Simulation summary

H-covered diamond(001)-2×1, neutral N atom on C's site, 1.01 nm² cell by r2SCAN+rVV10 (remark: a carrier lies partly on the slab's underside) → Bader charge of the N atom (in the sixth atomic layer) -1.01 e, Bader charge of the N atom (in the ninth atomic layer) -1.02 e, Bader charge of the N atom (in the top atomic layer, without that site's H) -0.88 e